{"formula": "TiS2", "sg": "P-3m1", "case": "+0.5% biaxial strain in the (0001) plane", "xc": "PBE+D3(BJ)", "lattice constant a [Å]": 3.374, "lattice constant c [Å]": 5.500, "density [g/cm³]": 3.430, "mean distance to the nearest neighbour [Å]": 2.412, "shortest distance from S to its first shell of neighbours [Å]": 2.412, "longest distance from S to its first shell of neighbours [Å]": 2.412, "expt.": "unstrained TiS2 (1T, P-3m1): a = 3.405, c = 5.699 Å; unstrained TiS2 (hexagonal, P-3m1): density 3.22 g/cm³"}